Computed values

Task: estimate the r2SCAN+rVV10 result for C9H12N2O2S in P21, No. 4.
Answer: me* along b 1.8 m_e and conduction-band effective mass along a 2.4 m_e

Task: estimate the DFT-HSE06 result for Rb2PbSnCl6 in P21/c.
Answer: calculated smallest direct gap 2.65 eV, calculated fundamental gap including spin–orbit effects 1.96 eV and calculated SOC-corrected minimum direct gap 1.96 eV

Task: estimate the r2SCAN shifted to the HSE06 gap result for ZnRbBP2O8 in P-1, No. 2.
Answer: refractive index extrapolated to infinite wavelength 1.56, high-frequency relative permittivity 2.42, refractive index at 589 nm 1.56, long-wavelength refractive-index anisotropy 0.011, birefringence at a wavelength of 589 nm 0.011 and Abbe no. 85

Q: What does DFT-r2SCAN give for 119Sn Mössbauer spectroscopy of Sn3AlIr4Y2 in P-4m2, No. 115?
A: The average Mössbauer isomer shift (IS) referenced to CaSnO3 or SnO2 is 1.41 mm/s.

Task: estimate the DFT-r2SCAN result for Y2MgPd4Ga3 in P-4m2.
Answer: color coordinate L* 81, CIELAB a* (+ red, − green) 2, b* coordinate in CIELAB colour space 21 and C*ab 21

Task: estimate the DFT-r2SCAN result for SnCuCo2Ge in Pmma, No. 51.
Answer: average volume per atom 13.9 A^3/atom

Q: What does DFT-r2SCAN give for VRu2Si in Fm-3m, No. 225?
A: The bulk modulus B0 is 274 GPa.

Task: estimate the DFT-r2SCAN result for Ti3Au4Al in I4/mmm.
Answer: volume magnetization μ0M 0.19 T and spin polarisation at the Fermi level 15 %

Q: What does r2SCAN+rVV10 give for C15H22O in P21, No. 4?
A: The effective mass of holes in the b direction is 7.0 m_e.

Task: estimate the r2SCAN+rVV10 result for C22H16Cl4CuS18 in P-1.
Answer: 3d-projected electron count per Cu site in the occupied bands 9.4, Cu 3d-band center vs. VBM (occupied states) -2.41 eV, 2p-projected electron count per C site in the occupied bands 3.1, 1s-projected electron count per H site in the occupied bands 0.6, H 1s-band center vs. VBM (occupied states) -6.16 eV and 3p-projected electron count per S site in the occupied bands 3.9

Q: What does DFT-r2SCAN give for MoV3Zr2 in R-3m, No. 166?
A: The average Bader charge of Zr is 1.10 e, the average Bader charge of V is -0.19 e and the average Bader charge of Mo is -1.64 e.

Q: What does DFT-r2SCAN give for AuZrHf in P4/mmm, No. 123?
A: The NN Hf–Au separation is 2.96 Å and the NN Zr–Au separation is 2.99 Å.

Q: What does DFT-r2SCAN give for inverse spinel SnZn2O4 in P4122, No. 91?
A: The energy separation between the two highest valence bands is 0.00 eV.

Task: estimate the DFT-r2SCAN result for AlRuHf in Cmcm, No. 63.
Answer: average volume per atom 16.8 A^3/atom

Task: estimate the DFT-r2SCAN result for ZrNiAl-type RuHfP.
Answer: Hf 5d projected DOS at the Fermi level (states/eV per Hf atom) 0.86, Ru 4d projected DOS at the Fermi level (states/eV per Ru atom) 0.87 and P 3p projected DOS at the Fermi level (states/eV per P atom) 0.20

Task: estimate the DFT-r2SCAN result for TaZr2HfN4 in P2/m, No. 10.
Answer: real part of the dielectric constant at a wavelength of 633 nm -19 and Im(ε) at 633 nm 3.3

Q: What does r2SCAN + spin-orbit coupling give for AgRbPS3 in C2/m, No. 12?
A: The spin splitting ΔEVB is 0.00 meV, the coefficient α of the SOC-induced valence-band spin splitting is 0.00 eV Å, the spin-splitting energy ΔE (CB) is 0.00 meV and the conduction-band spin-splitting coefficient α is 0.00 eV Å.

Q: What does DFT-r2SCAN give for GaMgN in P4/nmm, No. 129?
A: The magnitude of CQ(Ga) is 64.3 MHz, the Ga NQR frequency ν_NQR (highest line) is 32.1 MHz, the Vzz at the N nucleus is 3.90 ×10²¹ V/m², the ηQ(N) is 0.00, the magnitude of CQ(N) is 1.93 MHz and the N NQR frequency ν_NQR (highest line) is 1.45 MHz.

Task: estimate the DFT-r2SCAN result for Tl2Ta2HP7O24 in P21/m, No. 11.
Answer: Vzz at the Ta nucleus -3.19 ×10²¹ V/m², ηQ(Ta) 0.82, magnitude of CQ(Ta) 245 MHz, Ta NQR frequency ν_NQR (highest line) 48.7 MHz, Vzz at the H nucleus 3.04 ×10²¹ V/m² and ηQ(H) 0.06

Task: estimate the DFT-r2SCAN result for Rh2DyGe2 in I4/mmm, No. 139.
Answer: enthalpy of formation -0.96 eV per atom

Task: estimate the r2SCAN+rVV10 result for C16H14N4O5 in P-1, No. 2.
Answer: E_hull 323 meV per atom, cohesive energy 5.03 eV per atom and calculated density 1.52 g/cc

Task: estimate the r2SCAN + spin-orbit coupling result for PdFe4Ta in F-43m, No. 216.
Answer: spin contribution to the magnetization 1.36 T

Task: estimate the r2SCAN+U result for Fe2LuO4 in Pm, No. 6.
Answer: 2p-projected electron count per O site in the occupied bands 5.1 and O 2p-band center vs. VBM (occupied states) -3.71 eV

Q: What does DFT-r2SCAN give for CaHfCu2 in P4/mmm?
A: The density of electronic states at εF is 0.63 per eV per atom.